Computed values

With RPBE, we obtain for interstitial C next to a vacancy of Ru in RuSi (Pm-3m) (remark: not checked against measurements) a formation energy relative to that of C's most stable site (extreme Ru-rich limit, where a native defect costs no energy) of 1.07 eV, a formation energy relative to that of C's most stable site (extreme Si-rich limit, where a native defect costs no energy) of 0.00 eV and a formation energy relative to that of C's most stable site (chemical potentials midway between their two extremes) of 0.00 eV.